Task: estimate the derived from HSE06, and from the study of a defect (r2SCAN, against HSE06's band edges) result for substitutional cobalt on the indium site (Co(In)) in SrIn2O4 (Pnma).
Answer: distance of Co's acceptor level from the nearer band edge 0.87 eV

Task: estimate the derived from HSE06, and from the study of a defect (r2SCAN, against HSE06's band edges) result for substitutional cobalt on the aluminum site (Co(Al)) in GaAlAsP (R3m).
Answer: distance of Co's acceptor level from the nearer band edge 0.36 eV